DFT results

| Compound | Space group | System | Functional | Remark | Result | measured |
|---|---|---|---|---|---|---|
| TlSr₂Sm₂Ni₂O₉ | Fmm2, No. 42 | - | r²SCAN+DMFT at 600 K | - | relative change in resistivity for a tenfold reduction in the assumed scattering rate 6 %; κel (DMFT, PM phase, T = 600 K) 1.0 W/m-K; DMFT-calculated S²/ρ in the PM phase at 600 K 0.0 μW/(cm K²) | - |
| Sr₄Sb₂Te | I-42d, No. 122 | temperature: 300 | r²SCAN+rVV10 | - | κL along c at 300 K (r2SCAN-BTE) 1.66 W/m-K | - |
| ZrTaN₃ | R-3, No. 148 | wavelength: 355, thickness: 2000, diameter: 80, bias: 5, gap: HSE06, bands: semilocal, electron mobility: 31.5, hole mobility: 14.5 | HSE06, with r²SCAN's spin-orbit correction | with an input set by hand | calculated photodiode band gap 2.65 eV | - |
| HgZn3Sb8 | P21 | (102) surface | r²SCAN+rVV10 | - | surface energy σ 0.5 J/m2 | - |
| Ag₂CdSiTe₄ | I-4, No. 82 | - | r2SCAN | - | calculated band gap Eg 1.0 eV | - |
| beta-gallium mononitride | - | temperature: 300, grain: 20 | PBEsol | - | lattice thermal conductivity κl parallel to c at T = 300 K from Boltzmann transport calculations with the PBEsol functional 215.42 W/m-K | GaN (P63mc): thermal conductivity 200 W/(m K) (along c) |
| InSbSe₃ | Pnma, No. 62 | - | PBEsol, with the gap widened to HSE06's | - | electronic dielectric constant with a scissor shift to the HSE06 band gap 11.9; ε_static (Eg widened to the HSE06 value) 28.9 | - |
| Au₃TaTe₄ | P-43m, No. 215 | temperature: 900, carriers: electrons, doping: 19 | r²SCAN's bands with HSE06's correction to the gap (with spin-orbit coupling) | - | calculated Eg (with SOC) 1.66 eV | - |
| Cs7NbBi2Sb2 | Pmn21 | temperature: 300 | Boltzmann equation in r²SCAN+rVV10 | - | r2SCAN BTE lattice thermal conductivity at 300 K, averaged over x, y and z 0.21 W/m-K; 300 K lattice thermal conductivity (LTC) in the lowest-κ direction from r2SCAN Boltzmann transport calculations 0.21 W/m-K; κL anisotropy (max/min) at 300 K from the r²SCAN phonon BTE 1.05; mean fractional phonon linewidth ⟨Γ/ω⟩ at T = 300 K from vdW-corrected r²SCAN 5.1 %; off-diagonal share of the phonon thermal conductivity at 300 K (r2SCAN including dispersion interactions) 42 % | - |
| La₃Ti₂Ge₂Si₂N₁₁ | P4₂bc, No. 106 | (111)-oriented surface | r2SCAN | may be polar | surface energy σ 1.9 J/m2 | - |
| LaPdAuO₄ | C2/c, No. 15 | - | r2SCAN | - | density 8.86 g/cm3; energy relative to competing phases -31 meV/atom | - |
| InGa₃N₄ | P-43m, No. 215 | - | r²SCAN+rVV10 | - | formation energy from the elements -0.5 eV/atom | - |